Relaxed structures from a DFT study of these cases:
- tetrakis(dimethylamido)hafnium adsorbed on a full inhibitor layer of aniline (bound by aniline → C6H6N* + ½ H2; 4.0 per nm²) on Ru(0001), with a quarter layer of O in hcp hollows (2×2)
- the reaction Hf(NMe2)4 → C8H23HfN4* + H* (by C-H scission, on the surface's metal atoms; Hf(NMe2)4 = tetrakis(dimethylamido)hafnium) at a full inhibitor layer of aniline (bound by aniline → C6H6N* + ½ H2; 4.0 per nm²) on Ru(0001), with a quarter layer of O in hcp hollows (2×2)
- the reaction [C6H5N]H* + Hf(NMe2)4 → [C6H5N]Hf(NMe2)3* + HNMe2 (Hf(NMe2)4 = tetrakis(dimethylamido)hafnium) at a full inhibitor layer of aniline (bound by aniline → C6H6N* + ½ H2; 4.0 per nm²) on Ru(0001), with a quarter layer of O in hcp hollows (2×2)
- tetrakis(dimethylamido)hafnium adsorbed on a full inhibitor layer of aniline (bound by aniline → C6H6N* + ½ H2; 4.0 per nm²), less one molecule per cell, on Ru(0001), with a quarter layer of O in hcp hollows (2×2)
- the reaction Hf(NMe2)4 → C8H23HfN4* + H* (by C-H scission, on the surface's metal atoms; Hf(NMe2)4 = tetrakis(dimethylamido)hafnium) at a full inhibitor layer of aniline (bound by aniline → C6H6N* + ½ H2; 4.0 per nm²), less one molecule per cell, on Ru(0001), with a quarter layer of O in hcp hollows (2×2)
- the reaction [C6H5N]* + Hf(NMe2)4 → NMe2* + [C6H5N]Hf(NMe2)3 (Hf(NMe2)4 = tetrakis(dimethylamido)hafnium) at a full inhibitor layer of aniline (bound by aniline → C6H6N* + ½ H2; 4.0 per nm²), less one molecule per cell, on Ru(0001), with a quarter layer of O in hcp hollows (2×2)

They can include metastable forms and reference structures, such as a clean host or a free molecule. Learned potentials proposed many of the starting structures, and made any amorphous part.

A slab (C50H66HfN11O7Ru112), relaxed in r2SCAN+rVV10 with the first 56 atoms held:
247
Lattice="14.2712 0 0 -7.1356 12.3592 0 0 0 32.5" pbc="T T F"
Ru 4.077 0.589 6
Ru 11.213 0.589 6
Ru -0.51 1.471 6
Ru 6.626 1.471 6
Ru 2.039 2.354 6
Ru 9.174 2.354 6
Ru 4.587 3.237 6
Ru 11.723 3.237 6
Ru 0 4.12 6
Ru 7.136 4.12 6
Ru 2.548 5.003 6
Ru 9.684 5.003 6
Ru -2.039 5.885 6
Ru 5.097 5.885 6
Ru 0.51 6.768 6
Ru 7.645 6.768 6
Ru -4.078 7.651 6
Ru 3.058 7.651 6
Ru -1.529 8.534 6
Ru 5.607 8.534 6
Ru 1.019 9.417 6
Ru 8.155 9.417 6
Ru -3.568 10.299 6
Ru 3.568 10.299 6
Ru -1.019 11.182 6
Ru 6.116 11.182 6
Ru -5.606 12.065 6
Ru 1.529 12.065 6
Ru 5.606 0.294 8.126
Ru 12.742 0.294 8.126
Ru 1.019 1.177 8.126
Ru 8.155 1.177 8.126
Ru 3.568 2.06 8.126
Ru 10.703 2.06 8.126
Ru -1.019 2.943 8.126
Ru 6.116 2.943 8.126
Ru 1.529 3.826 8.126
Ru 8.665 3.826 8.126
Ru 4.078 4.708 8.126
Ru 11.213 4.708 8.126
Ru -0.51 5.591 8.126
Ru 6.626 5.591 8.126
Ru 2.039 6.474 8.126
Ru 9.174 6.474 8.126
Ru -2.549 7.357 8.126
Ru 4.587 7.357 8.126
Ru 0 8.239 8.126
Ru 7.136 8.239 8.126
Ru -4.587 9.122 8.126
Ru 2.548 9.122 8.126
Ru -2.039 10.005 8.126
Ru 5.097 10.005 8.126
Ru 0.51 10.888 8.126
Ru 7.645 10.888 8.126
Ru -4.077 11.771 8.126
Ru 3.058 11.771 8.126
Ru 4.086 0.593 10.226
Ru -0.512 1.512 10.238
Ru 9.181 2.351 10.247
Ru 0.008 4.126 10.241
Ru 5.101 5.887 10.221
Ru -4.072 7.643 10.233
Ru 1.025 9.399 10.248
Ru -3.591 10.271 10.248
Ru 3.576 10.265 10.228
Ru -1.003 11.206 10.25
Ru 6.132 11.178 10.225
Ru -5.605 12.037 10.247
Ru 1.512 12.074 10.246
Ru 11.2 0.614 10.25
Ru 6.64 1.442 10.256
Ru 2.063 2.384 10.279
Ru 4.564 3.225 10.253
Ru 11.73 3.193 10.274
Ru 7.159 4.155 10.266
Ru 2.538 4.98 10.26
Ru 9.661 4.977 10.252
Ru -2.033 5.911 10.254
Ru 7.635 6.745 10.252
Ru 0.503 6.794 10.256
Ru 3.062 7.675 10.273
Ru -1.52 8.492 10.275
Ru 5.586 8.546 10.258
Ru 8.18 9.444 10.27
Ru 12.758 0.297 12.241
Ru 8.146 1.129 12.346
Ru 1.03 1.155 12.292
Ru 6.133 2.939 12.298
Ru 4.072 4.729 12.27
Ru 11.223 4.718 12.283
Ru -0.505 5.599 12.269
Ru 2.052 6.478 12.331
Ru 9.18 6.477 12.262
Ru 4.583 7.384 12.32
Ru 7.132 8.237 12.306
Ru -2.044 10.015 12.277
Ru 0.502 10.954 12.335
Ru 3.076 11.735 12.297
Ru -4.054 11.772 12.259
Ru 5.681 0.291 12.35
Ru 10.806 2.022 12.442
Ru 3.538 2.134 12.428
Ru -1.089 2.893 12.406
Ru 8.628 3.917 12.402
Ru 6.723 5.585 12.443
Ru -2.451 7.338 12.434
Ru -0.067 8.17 12.417
Ru 2.636 9.119 12.432
Ru -4.605 9.207 12.413
Ru 5.07 9.977 12.381
Ru 7.769 10.871 12.423
Ru 1.635 3.807 12.452
H 7.093 0.001 13.496
O 9.164 2.328 13.545
O 6.153 11.245 13.536
O 4.091 0.536 13.563
O -0.013 4.184 13.554
O 5.048 5.911 13.584
O -4.102 7.601 13.552
O 0.994 9.414 13.553
N 3.583 10.386 13.729
H 5.448 3.457 13.903
H 0.329 1.597 13.961
H 6.489 8.66 14.034
H -1.308 10.391 13.969
H 10.461 4.496 14.07
N 7.783 4.857 14.149
N -5.46 10.157 14.127
N 12.075 2.321 14.152
N 2.64 3.04 14.166
N -1.252 7.645 14.199
H 12.469 1.475 14.556
H 3.23 3.722 14.639
H 8.365 5.551 14.614
H -1.149 6.726 14.628
H 2.416 7.57 14.613
H -4.845 10.834 14.576
C 6.2 3.121 14.705
N 1.855 6.72 14.658
H 0.886 7.027 14.668
C 1.07 1.279 14.76
C 7.3 8.362 14.772
C -1.793 9.928 14.869
H 8.694 0.004 14.993
C 11.134 4.417 14.955
C 2.095 2.17 15.109
C 7.225 4.004 15.088
C 8.329 9.266 15.079
C 3.948 10.398 15.063
H 11.095 0.175 15.184
C 11.874 3.246 15.171
H 4.117 8.272 15.228
C -1.591 8.574 15.18
H 4.875 1.565 15.289
H 6.151 6.692 15.43
H 6.952 12.012 15.374
H 1.118 10.292 15.499
H -2.299 11.881 15.549
C 5.67 2.219 15.621
H 4.272 6.139 15.574
C 0.611 0.327 15.672
C 6.943 7.38 15.694
C 4.156 11.617 15.732
C 2.156 5.989 15.84
H 10.372 6.247 15.768
C 4.205 9.21 15.765
C -2.162 10.848 15.844
C 8.503 0.334 16.015
C 10.941 5.343 15.971
H 8.552 1.399 16.224
C 3.482 5.835 16.247
H 0.103 5.522 16.291
C 8.934 9.195 16.338
C 2.599 2.117 16.414
C 12.43 3.037 16.443
C 7.675 3.971 16.418
C -1.722 8.197 16.526
H -1.216 2.164 16.61
C 1.13 5.484 16.639
H -4.549 9.896 16.574
C 1.104 10.431 16.581
H 3.359 2.826 16.711
H 8.477 4.634 16.719
H -1.534 7.168 16.802
C 1.152 0.257 16.949
C 6.101 2.212 16.94
C 7.572 7.298 16.928
N 1.083 11.854 16.939
H 0.219 9.941 16.987
H 1.999 9.98 17.014
C 4.643 11.634 17.031
C 4.651 9.233 17.074
C -2.814 5.101 17.242
C -2.319 10.451 17.168
C 2.131 1.178 17.319
C 7.09 3.111 17.34
C 8.557 8.228 17.253
H 12.002 0.225 17.503
C -2.068 3.946 17.465
C 3.77 5.288 17.491
C -2.081 9.118 17.501
H 5.634 1.528 17.641
H 7.273 6.536 17.639
H 4.854 8.296 17.581
H -6.342 11.867 17.646
C 4.889 10.448 17.715
H 4.807 5.182 17.792
C 1.428 4.936 17.879
H -2.617 11.172 17.92
H -2.994 5.807 18.045
H 10.193 1.163 18.232
H 9.046 8.193 18.222
H 2.53 1.173 18.329
C 2.743 4.864 18.328
H 7.423 3.136 18.372
H -1.651 3.752 18.448
H 0.622 4.558 18.495
H -2.182 8.785 18.529
H 9.864 2.864 18.55
H 5.295 10.469 18.719
C 10.005 1.889 19.035
H 0.618 9.259 19.075
Hf 0.871 12.19 19.137
H 2.302 8.745 19.187
H 2.966 4.443 19.301
H 4.413 0.818 19.618
H 10.921 1.937 19.641
C 1.514 9.312 19.701
N 8.851 1.501 19.829
H 5.88 1.796 19.758
N 1.924 10.688 19.937
N -0.95 12.077 20.009
C 5.37 0.912 20.151
H -2.565 10.726 20.192
H 8.358 3.443 20.498
H 3.886 10.136 20.463
H 1.287 8.799 20.646
H -0.969 10.048 20.556
C -1.586 10.942 20.645
C 3.059 10.753 20.835
C 8.561 2.435 20.891
H 3.412 11.78 20.932
H 5.141 1.107 21.208
H 7.693 2.107 21.463
H 9.411 2.523 21.581
H -1.756 11.132 21.714
H 2.794 10.383 21.835

A slab (C42H42N7O7Ru112), relaxed in r2SCAN+rVV10 with the first 56 atoms held:
210
Lattice="14.2712 0 0 -7.1356 12.3592 0 0 0 27.5" pbc="T T F"
Ru 4.077 0.589 6
Ru 11.213 0.589 6
Ru -0.51 1.471 6
Ru 6.626 1.471 6
Ru 2.039 2.354 6
Ru 9.174 2.354 6
Ru 4.587 3.237 6
Ru 11.723 3.237 6
Ru 0 4.12 6
Ru 7.136 4.12 6
Ru 2.548 5.003 6
Ru 9.684 5.003 6
Ru -2.039 5.885 6
Ru 5.097 5.885 6
Ru 0.51 6.768 6
Ru 7.645 6.768 6
Ru -4.078 7.651 6
Ru 3.058 7.651 6
Ru -1.529 8.534 6
Ru 5.607 8.534 6
Ru 1.019 9.417 6
Ru 8.155 9.417 6
Ru -3.568 10.299 6
Ru 3.568 10.299 6
Ru -1.019 11.182 6
Ru 6.116 11.182 6
Ru -5.606 12.065 6
Ru 1.529 12.065 6
Ru 5.606 0.294 8.126
Ru 12.742 0.294 8.126
Ru 1.019 1.177 8.126
Ru 8.155 1.177 8.126
Ru 3.568 2.06 8.126
Ru 10.703 2.06 8.126
Ru -1.019 2.943 8.126
Ru 6.116 2.943 8.126
Ru 1.529 3.826 8.126
Ru 8.665 3.826 8.126
Ru 4.078 4.708 8.126
Ru 11.213 4.708 8.126
Ru -0.51 5.591 8.126
Ru 6.626 5.591 8.126
Ru 2.039 6.474 8.126
Ru 9.174 6.474 8.126
Ru -2.549 7.357 8.126
Ru 4.587 7.357 8.126
Ru 0 8.239 8.126
Ru 7.136 8.239 8.126
Ru -4.587 9.122 8.126
Ru 2.548 9.122 8.126
Ru -2.039 10.005 8.126
Ru 5.097 10.005 8.126
Ru 0.51 10.888 8.126
Ru 7.645 10.888 8.126
Ru -4.077 11.771 8.126
Ru 3.058 11.771 8.126
Ru 4.088 0.587 10.22
Ru 11.203 0.612 10.238
Ru -0.509 1.509 10.243
Ru 9.177 2.352 10.234
Ru 0.008 4.123 10.246
Ru 9.66 4.984 10.249
Ru 5.098 5.885 10.222
Ru -4.071 7.641 10.233
Ru 1.028 9.402 10.233
Ru 3.577 10.264 10.231
Ru 6.128 11.174 10.231
Ru 1.506 12.074 10.248
Ru 6.635 1.442 10.262
Ru 2.06 2.382 10.285
Ru 4.568 3.226 10.261
Ru 11.732 3.196 10.268
Ru 7.155 4.154 10.273
Ru 2.536 4.98 10.264
Ru -2.028 5.913 10.254
Ru 7.63 6.746 10.26
Ru 0.505 6.788 10.255
Ru 3.068 7.669 10.268
Ru -1.52 8.497 10.277
Ru 5.584 8.55 10.265
Ru 8.177 9.445 10.276
Ru -3.592 10.274 10.252
Ru -1.005 11.203 10.256
Ru -5.612 12.04 10.258
Ru 12.755 0.292 12.245
Ru 5.718 0.277 12.34
Ru 8.116 1.101 12.343
Ru 1.019 1.158 12.301
Ru 6.133 2.928 12.298
Ru 4.07 4.726 12.277
Ru 11.233 4.718 12.291
Ru -0.498 5.593 12.272
Ru 2.054 6.49 12.343
Ru 9.18 6.479 12.264
Ru 4.58 7.384 12.324
Ru 7.121 8.241 12.312
Ru -2.044 10.022 12.278
Ru 0.486 10.981 12.341
Ru -4.062 11.765 12.266
Ru 3.057 11.755 12.28
Ru 10.8 2.02 12.409
Ru 3.548 2.135 12.415
Ru -1.098 2.871 12.409
Ru 8.631 3.925 12.386
Ru -2.44 7.343 12.433
Ru -0.057 8.173 12.402
Ru 2.615 9.12 12.407
Ru -4.606 9.21 12.412
Ru 5.057 9.978 12.41
Ru 7.763 10.871 12.446
Ru 1.641 3.797 12.464
Ru 6.716 5.58 12.461
O 4.13 0.524 13.534
O 9.147 2.311 13.498
O -0.02 4.165 13.547
O -4.094 7.607 13.543
O 0.983 9.447 13.531
O 5.03 5.906 13.591
O 6.135 11.251 13.562
N 3.539 10.41 13.685
H 10.46 4.521 13.98
H -1.401 10.425 14.011
H 0.327 1.669 14.052
N 12.018 2.278 14.135
H 5.512 3.381 14.061
N 7.795 4.857 14.14
H 6.496 8.708 14.078
N -5.447 10.141 14.137
N 2.676 3.011 14.157
N -1.199 7.644 14.16
H 12.301 1.401 14.568
H 3.282 3.677 14.633
H 8.383 5.547 14.604
H -1.032 6.728 14.575
N 1.977 6.803 14.635
H -4.823 10.809 14.588
C 6.335 3.02 14.741
H 1.074 7.269 14.694
H 2.67 7.549 14.661
C 1.067 1.3 14.808
C 11.202 4.46 14.829
C 7.297 8.368 14.797
C -1.746 9.902 14.939
H 9.807 0.096 15.117
C 2.192 2.085 15.088
C 11.802 3.227 15.129
C 7.383 3.894 15.061
C 8.374 9.218 15.08
C 3.572 10.502 15.07
H 5.271 1.254 15.247
C -1.466 8.554 15.189
H 4.505 8.594 15.324
H 6.131 6.697 15.429
C 6.077 1.91 15.541
H 6.892 12.092 15.47
H 10.579 6.38 15.552
C 0.631 0.327 15.711
C 6.95 7.355 15.69
C 3.097 11.654 15.716
H -2.307 11.799 15.732
H 0.133 5.226 15.818
C 11.052 5.436 15.81
C 2.165 5.946 15.762
C 4.109 9.463 15.84
H 4.251 6.391 15.891
C -2.077 10.769 15.972
C 2.868 1.873 16.295
C 8.092 3.684 16.251
C 1.098 5.24 16.314
C -5.207 9.052 16.287
C 12.208 2.982 16.447
C 3.424 5.869 16.353
H 3.731 2.483 16.528
H 8.9 4.355 16.515
C -1.436 8.134 16.526
H -4.365 9.697 16.504
C 6.825 1.67 16.682
H 12.671 2.03 16.69
H -1.161 7.11 16.749
C 1.319 0.119 16.898
C 7.651 7.183 16.874
C 7.813 2.584 17.046
C -2.814 5.179 17.115
C 3.169 11.75 17.098
C 2.435 0.905 17.185
C 8.702 8.052 17.173
C 4.174 9.566 17.219
H 6.639 0.785 17.281
C -2.087 10.327 17.29
C -2.258 3.942 17.43
C 1.285 4.53 17.492
C 3.603 5.152 17.528
H 9.937 0.288 17.583
H 7.379 6.388 17.558
C -1.736 9.008 17.56
H -6.154 11.719 17.593
H 4.6 8.752 17.796
H 8.393 2.428 17.949
H 0.451 3.981 17.911
H -2.956 5.93 17.883
C 3.706 10.713 17.856
H 4.587 5.109 17.981
H 2.973 0.765 18.116
C 2.526 4.499 18.116
H 9.256 7.94 18.099
H -2.339 11.009 18.093
H -1.966 3.724 18.451
H -1.69 8.654 18.584
H 3.759 10.796 18.935
H 2.66 3.941 19.035

A slab (C44H60HfN10O7Ru112), relaxed in r2SCAN+rVV10 with the first 56 atoms held:
234
Lattice="14.2712 0 0 -7.1356 12.3592 0 0 0 30" pbc="T T F"
Ru 4.077 0.589 6
Ru 11.213 0.589 6
Ru -0.51 1.471 6
Ru 6.626 1.471 6
Ru 2.039 2.354 6
Ru 9.174 2.354 6
Ru 4.587 3.237 6
Ru 11.723 3.237 6
Ru 0 4.12 6
Ru 7.136 4.12 6
Ru 2.548 5.003 6
Ru 9.684 5.003 6
Ru -2.039 5.885 6
Ru 5.097 5.885 6
Ru 0.51 6.768 6
Ru 7.645 6.768 6
Ru -4.078 7.651 6
Ru 3.058 7.651 6
Ru -1.529 8.534 6
Ru 5.607 8.534 6
Ru 1.019 9.417 6
Ru 8.155 9.417 6
Ru -3.568 10.299 6
Ru 3.568 10.299 6
Ru -1.019 11.182 6
Ru 6.116 11.182 6
Ru -5.606 12.065 6
Ru 1.529 12.065 6
Ru 5.606 0.294 8.126
Ru 12.742 0.294 8.126
Ru 1.019 1.177 8.126
Ru 8.155 1.177 8.126
Ru 3.568 2.06 8.126
Ru 10.703 2.06 8.126
Ru -1.019 2.943 8.126
Ru 6.116 2.943 8.126
Ru 1.529 3.826 8.126
Ru 8.665 3.826 8.126
Ru 4.078 4.708 8.126
Ru 11.213 4.708 8.126
Ru -0.51 5.591 8.126
Ru 6.626 5.591 8.126
Ru 2.039 6.474 8.126
Ru 9.174 6.474 8.126
Ru -2.549 7.357 8.126
Ru 4.587 7.357 8.126
Ru 0 8.239 8.126
Ru 7.136 8.239 8.126
Ru -4.587 9.122 8.126
Ru 2.548 9.122 8.126
Ru -2.039 10.005 8.126
Ru 5.097 10.005 8.126
Ru 0.51 10.888 8.126
Ru 7.645 10.888 8.126
Ru -4.077 11.771 8.126
Ru 3.058 11.771 8.126
Ru 4.09 0.582 10.223
Ru -0.514 1.51 10.243
Ru 9.175 2.347 10.225
Ru 0.011 4.118 10.236
Ru 5.097 5.884 10.218
Ru 0.505 6.789 10.246
Ru -4.076 7.641 10.229
Ru 1.03 9.403 10.24
Ru 3.576 10.264 10.248
Ru 6.126 11.175 10.235
Ru 11.196 0.612 10.251
Ru 6.637 1.441 10.267
Ru 2.064 2.379 10.279
Ru 4.571 3.223 10.257
Ru 11.724 3.197 10.276
Ru 7.15 4.143 10.26
Ru 2.542 4.979 10.262
Ru 9.654 4.998 10.269
Ru -2.046 5.903 10.25
Ru 7.648 6.738 10.263
Ru 3.07 7.669 10.271
Ru -1.521 8.499 10.274
Ru 5.581 8.549 10.273
Ru 8.172 9.443 10.271
Ru -3.586 10.277 10.253
Ru -1 11.201 10.261
Ru -5.61 12.039 10.255
Ru 1.511 12.074 10.261
Ru 12.753 0.304 12.25
Ru -0.509 5.585 12.245
Ru 1.021 1.158 12.297
Ru 6.129 2.942 12.265
Ru 8.608 3.903 12.348
Ru 4.084 4.706 12.284
Ru 11.201 4.711 12.299
Ru 9.107 6.402 12.337
Ru 2.053 6.483 12.331
Ru 4.571 7.391 12.339
Ru 7.125 8.225 12.304
Ru -2.024 10.028 12.293
Ru -4.066 11.766 12.269
Ru 3.054 11.756 12.312
Ru 5.727 0.278 12.36
Ru 8.114 1.108 12.361
Ru 3.575 2.138 12.413
Ru -1.091 2.88 12.405
Ru 6.717 5.566 12.361
Ru -2.453 7.329 12.405
Ru -0.072 8.155 12.388
Ru 2.617 9.114 12.432
Ru -4.618 9.204 12.38
Ru 5.047 9.985 12.439
Ru 7.761 10.869 12.436
Ru 0.478 10.971 12.353
Ru 10.797 2.029 12.452
Ru 1.654 3.789 12.451
O 4.137 0.528 13.53
O 9.106 2.37 13.527
O 0.01 4.186 13.548
O 5.104 5.871 13.547
O -4.114 7.594 13.494
O 0.964 9.408 13.535
O 6.148 11.271 13.554
N 3.542 10.409 13.729
H -2.828 9.784 14.027
H 0.364 1.715 14.071
N 12.065 2.346 14.148
N 2.71 3.009 14.146
H 10.352 4.424 14.117
N -1.241 7.599 14.125
H 6.503 8.654 14.055
N -5.46 10.125 14.134
H 12.388 1.5 14.612
H 3.343 3.655 14.614
H 0.883 5.924 14.586
N 1.698 6.534 14.578
H -1.035 6.715 14.585
H 1.383 7.504 14.637
H -4.875 10.816 14.603
C 7.334 8.299 14.741
C 1.107 1.307 14.801
C 11.197 4.509 14.838
C -2.03 9.79 14.817
C 2.262 2.054 15.063
C 12.024 3.403 15.065
C -1.351 8.599 15.094
C 8.387 9.17 15.059
C 3.491 10.563 15.117
H 1.435 11.205 15.145
H 7.468 1.696 15.188
H 5.351 3.616 15.18
H 7.012 4.178 15.292
H 6.189 6.594 15.317
H 5.777 1.222 15.422
H 5.539 9.997 15.435
H 10.49 6.403 15.545
H 3.72 7.973 15.542
H -2.627 11.723 15.514
H 6.904 12.125 15.464
C 7.017 7.236 15.584
C 0.674 0.319 15.687
C -3.11 5.574 15.737
C 2.495 6.224 15.726
C 2.306 10.98 15.748
C -2.081 10.818 15.754
C 6.689 1.54 15.95
C 6.15 3.863 15.904
C 4.62 10.306 15.911
C 3.493 7.097 16.139
C 2.999 1.769 16.221
C -1.41 3.409 16.189
H 1.395 4.43 16.152
H 9.355 2.125 16.304
C -0.722 8.461 16.338
C 9.079 8.978 16.262
H 3.917 2.311 16.429
H -0.745 2.57 16.361
H 5.809 4.714 16.495
C 2.192 5.092 16.478
H -4.368 9.638 16.511
H 7.013 0.696 16.575
H -0.18 7.549 16.566
N 6.464 2.737 16.746
C 1.405 0.049 16.833
C 7.735 7.028 16.751
C -2.297 5.557 16.862
C -1.461 10.669 16.988
C 2.567 0.778 17.089
H 10.675 1.29 17.137
C -1.441 4.475 17.074
C 8.751 7.918 17.095
C 2.256 11.092 17.128
C 9.962 2.126 17.212
H 10.54 3.055 17.235
C 4.169 6.848 17.324
C -0.789 9.482 17.274
C 4.559 10.44 17.291
H 7.492 6.19 17.393
H -6.06 11.639 17.521
H -2.325 6.381 17.564
H 4.936 7.541 17.649
H 1.333 11.412 17.597
C 2.89 4.839 17.652
H -1.495 11.472 17.717
H -0.794 4.459 17.945
H 5.446 10.233 17.88
C 3.375 10.822 17.911
H 3.154 0.559 17.971
H 9.31 7.773 18.014
C 3.875 5.72 18.083
H 2.65 3.956 18.233
H -0.292 9.355 18.229
N 9.141 2.018 18.399
Hf 7.193 2.449 18.627
H 8.979 4.858 19.007
H 4.417 5.524 19
H 3.324 10.915 18.989
H 4.389 1.806 19.472
H 10.539 1.027 19.64
C 9.938 1.947 19.607
H 4.348 0.05 19.709
N 6.283 0.913 19.654
H 10.633 2.797 19.686
H 7.929 6.115 19.682
N 7.139 4.153 19.757
C 8.26 5.073 19.804
C 4.88 0.974 19.991
H -0.68 11.186 19.973
H 0.845 12.087 19.998
C -0.211 12.135 20.277
H 9.302 1.959 20.501
H 5.808 5.475 20.735
H 5.33 3.77 20.763
C 6.189 4.445 20.807
H 8.793 5.015 20.766
H 4.716 1.116 21.072
H -0.268 12.178 21.376
H 6.639 4.344 21.807

A slab (C44H60HfN10O7Ru112), relaxed in r2SCAN+rVV10 with the first 56 atoms held:
234
Lattice="14.2712 0 0 -7.1356 12.3592 0 0 0 30" pbc="T T F"
Ru 4.077 0.589 6
Ru 11.213 0.589 6
Ru -0.51 1.471 6
Ru 6.626 1.471 6
Ru 2.039 2.354 6
Ru 9.174 2.354 6
Ru 4.587 3.237 6
Ru 11.723 3.237 6
Ru 0 4.12 6
Ru 7.136 4.12 6
Ru 2.548 5.003 6
Ru 9.684 5.003 6
Ru -2.039 5.885 6
Ru 5.097 5.885 6
Ru 0.51 6.768 6
Ru 7.645 6.768 6
Ru -4.078 7.651 6
Ru 3.058 7.651 6
Ru -1.529 8.534 6
Ru 5.607 8.534 6
Ru 1.019 9.417 6
Ru 8.155 9.417 6
Ru -3.568 10.299 6
Ru 3.568 10.299 6
Ru -1.019 11.182 6
Ru 6.116 11.182 6
Ru -5.606 12.065 6
Ru 1.529 12.065 6
Ru 5.606 0.294 8.126
Ru 12.742 0.294 8.126
Ru 1.019 1.177 8.126
Ru 8.155 1.177 8.126
Ru 3.568 2.06 8.126
Ru 10.703 2.06 8.126
Ru -1.019 2.943 8.126
Ru 6.116 2.943 8.126
Ru 1.529 3.826 8.126
Ru 8.665 3.826 8.126
Ru 4.078 4.708 8.126
Ru 11.213 4.708 8.126
Ru -0.51 5.591 8.126
Ru 6.626 5.591 8.126
Ru 2.039 6.474 8.126
Ru 9.174 6.474 8.126
Ru -2.549 7.357 8.126
Ru 4.587 7.357 8.126
Ru 0 8.239 8.126
Ru 7.136 8.239 8.126
Ru -4.587 9.122 8.126
Ru 2.548 9.122 8.126
Ru -2.039 10.005 8.126
Ru 5.097 10.005 8.126
Ru 0.51 10.888 8.126
Ru 7.645 10.888 8.126
Ru -4.077 11.771 8.126
Ru 3.058 11.771 8.126
Ru 4.09 0.582 10.223
Ru 11.196 0.613 10.249
Ru -0.514 1.511 10.243
Ru 9.173 2.347 10.226
Ru 0.01 4.116 10.238
Ru 5.096 5.884 10.219
Ru 0.506 6.789 10.246
Ru -4.077 7.641 10.229
Ru 1.031 9.403 10.241
Ru 3.576 10.262 10.247
Ru 6.125 11.175 10.236
Ru 6.637 1.441 10.266
Ru 2.064 2.378 10.279
Ru 4.571 3.223 10.258
Ru 11.724 3.197 10.276
Ru 7.15 4.143 10.262
Ru 2.542 4.978 10.263
Ru 9.655 4.997 10.271
Ru -2.046 5.904 10.251
Ru 7.648 6.738 10.264
Ru 3.07 7.669 10.273
Ru -1.521 8.499 10.274
Ru 5.582 8.549 10.274
Ru 8.172 9.443 10.27
Ru -3.586 10.277 10.252
Ru -1.001 11.201 10.261
Ru -5.611 12.039 10.255
Ru 1.511 12.073 10.259
Ru -0.509 5.584 12.245
Ru 12.752 0.306 12.25
Ru 1.02 1.159 12.297
Ru 6.131 2.94 12.265
Ru 4.085 4.705 12.286
Ru 11.202 4.711 12.301
Ru 9.107 6.402 12.338
Ru 2.053 6.48 12.331
Ru 4.572 7.392 12.34
Ru 7.126 8.226 12.305
Ru -2.023 10.028 12.292
Ru -4.065 11.766 12.268
Ru 3.054 11.757 12.306
Ru 5.723 0.279 12.36
Ru 8.112 1.107 12.36
Ru 3.574 2.139 12.415
Ru -1.095 2.879 12.409
Ru 1.652 3.79 12.45
Ru 8.607 3.905 12.351
Ru 6.717 5.566 12.363
Ru -2.453 7.33 12.404
Ru -0.07 8.156 12.386
Ru 2.615 9.114 12.436
Ru -4.617 9.206 12.379
Ru 5.048 9.983 12.439
Ru 7.76 10.871 12.433
Ru 0.476 10.971 12.353
Ru 10.793 2.028 12.45
O 4.134 0.527 13.532
O 9.103 2.368 13.526
O 0.006 4.185 13.55
O 5.105 5.873 13.549
O -4.115 7.597 13.493
O 0.963 9.413 13.537
O 6.147 11.27 13.552
N 3.542 10.415 13.725
H 0.36 1.711 14.066
N 2.706 3.012 14.147
H 10.364 4.448 14.113
N -1.235 7.593 14.118
H 6.512 8.658 14.061
H -2.812 9.788 14.058
N -5.455 10.139 14.128
N 12.051 2.339 14.152
H 12.367 1.489 14.614
H 3.343 3.655 14.613
H 0.914 5.844 14.597
N 1.693 6.501 14.577
H -1.025 6.707 14.572
H 1.324 7.451 14.626
H -4.872 10.834 14.593
C 7.346 8.31 14.746
C 1.103 1.308 14.8
C 11.214 4.518 14.833
C -2.01 9.782 14.84
C 2.253 2.062 15.066
C 12.008 3.391 15.075
C -1.322 8.591 15.093
C 8.396 9.187 15.057
C 3.494 10.634 15.104
H 1.465 11.358 15.087
H 7.434 1.802 15.221
H 5.719 1.375 15.324
H 6.219 6.594 15.331
H 5.297 3.803 15.353
H 7.008 4.201 15.426
H -3.711 6.438 15.52
H 3.647 8.062 15.466
H 5.51 9.986 15.462
H 6.904 12.122 15.461
C 7.043 7.245 15.592
H -2.567 11.722 15.552
C 0.67 0.321 15.687
C -3.064 5.593 15.722
C 2.517 6.261 15.723
C 2.327 11.137 15.706
C -2.02 10.813 15.775
C 6.613 1.603 15.926
C 4.609 10.373 15.915
C 6.143 3.929 16.054
C 3.474 7.196 16.095
C 2.98 1.789 16.233
C -1.446 3.375 16.213
H 1.511 4.431 16.225
C -0.651 8.45 16.313
C -5.178 9.007 16.259
H 3.894 2.337 16.446
H -0.81 2.516 16.401
H 6.873 0.696 16.483
H 9.222 2.379 16.476
C 2.281 5.139 16.514
H -0.106 7.536 16.524
H -4.359 9.675 16.502
H 5.9 4.768 16.707
C 1.394 0.061 16.839
N 6.393 2.73 16.816
C 7.769 7.049 16.756
C -2.258 5.563 16.851
C -1.349 10.664 16.982
C 2.55 0.798 17.101
C -1.446 4.452 17.086
C 8.777 7.949 17.096
C 2.287 11.356 17.073
C -0.67 9.476 17.245
H 10.58 1.65 17.344
C 4.178 7.019 17.276
C 4.56 10.614 17.281
C 9.824 2.448 17.384
H 10.353 3.408 17.37
H 7.537 6.213 17.402
H -2.268 6.393 17.546
H -6.071 11.651 17.527
H 1.381 11.749 17.521
H 4.912 7.76 17.568
C 3.012 4.957 17.683
H -1.346 11.47 17.709
H 5.438 10.411 17.885
C 3.399 11.1 17.871
H 3.131 0.585 17.989
H -0.812 4.421 17.966
H 9.338 7.813 18.016
C 3.957 5.9 18.071
H -0.13 9.351 18.176
H 2.829 4.08 18.294
N 9.001 2.332 18.57
Hf 7.004 2.465 18.745
H 3.361 11.285 18.939
H 4.529 5.753 18.978
H 8.293 5.122 19.271
N 6.352 0.732 19.642
H 4.371 1.434 19.571
H -2.622 12.028 19.596
H 10.477 1.498 19.835
C 9.79 2.355 19.785
H 6.96 6.154 19.822
H -0.329 11.03 19.825
H 10.4 3.269 19.857
H 1.055 12.131 19.939
C 4.954 0.602 19.985
N 6.61 4.065 19.962
C 7.496 5.211 20.016
C 0.001 12.012 20.199
H 9.147 2.316 20.672
H 4.97 3.243 20.993
C 5.63 4.113 21.025
H 4.997 5.012 20.964
H 7.974 5.307 21.003
H 4.793 0.603 21.075
H -0.077 11.974 21.297
H 6.107 4.131 22.017
